{"compound": "Cu2InBSe4", "space_group": "I-42m", "method": "DFT-r2SCAN", "formation energy [eV/atom]": -0.35}